{"compound": "Ru", "space_group": "P63/mmc", "system": "Ti-B pair (Ti on Ru's site and interstitial B), 96-site supercell, 2.12 Å apart, sharing 2 host neighbours, B beside 5 Ru", "method": "DFT-r2SCAN", "change in the relaxation volume on pairing [Å³]": -0.4, "largest displacement of a host atom [Å]": 0.15, "Bader charge of Ti [e]": 1.42, "shortest Ti-Ru distance [Å]": 2.52, "displacement of Ti off the lattice site [Å]": 0.19, "Bader charge of B [e]": -0.20}